Q: What does r2SCAN give for intermetallic MgZrIrNi (space group F-43m)?
A: The E_f is -0.6 eV atom⁻¹.

Q: What does rev-vdW-DF2 give for the hafnium telluride Hf5Te (space group C2/m) (remark: doubtful: it includes the strain energy of another functional's geometry)?
A: The E_f is -0.1 eV atom⁻¹.

Q: What does PET-OMat-S (machine-learned potential) give for the palladium platinum arsenide PdPt2As2 (space group R-3m)?
A: The E_f is -0.3 eV atom⁻¹.

Q: What does PBEsol give for the yttrium scandium germanide YScGe (space group P4/nmm)?
A: The E_f is -0.8 eV atom⁻¹.

Q: What does PBEsol give for BaPbCdO2Br2 (space group Cm)?
A: The E_f is -1.7 eV atom⁻¹.

Task: estimate the vdW-DF-C09 result for the rubidium thallium selenide RbTlSe (space group R3m).
Answer: E_f -0.8 eV atom⁻¹

Q: What does PET-OMAD-S (machine-learned potential) give for zinc blende Si0.5Ge0.5?
A: The E_f is 0.0 eV atom⁻¹.

Task: estimate the rVV10 result for the niobium tin platinum sulfide NbSnPtS6 (space group P3m1).
Answer: E_f -0.7 eV atom⁻¹

Task: estimate the r2SCAN result for intermetallic Ti3Mo2Zn (space group Cmmm).
Answer: E_f -0.2 eV atom⁻¹

Task: estimate the HSE06 result for the calcium rhodium tin germanide CaRh3SnGe (space group P-6m2).
Answer: E_f -0.8 eV atom⁻¹

Q: What does PET-OMat-S (machine-learned potential) give for ScGeSb (space group P4/nmm)?
A: The E_f is -0.5 eV atom⁻¹.

Q: What does vdW-DF2 give for YLuO2H2 (space group P-4m2) (remark: doubtful: it includes the strain energy of another functional's geometry)?
A: The E_f is -2.5 eV atom⁻¹.

Task: estimate the SOGGA result for intermetallic ZrHfRu (space group I4mm).
Answer: E_f -0.4 eV atom⁻¹

Q: What does HSE06 give for Ba2HfOS3 (space group Immm)?
A: The E_f is -2.5 eV atom⁻¹.

Q: What does r2SCAN+SOC give for CaYPt4In2 (space group P-6m2)?
A: The E_f is -0.9 eV atom⁻¹.

Task: estimate the r2SCAN result for Pb2Sn2S3Se (space group R-3m).
Answer: E_f -0.5 eV atom⁻¹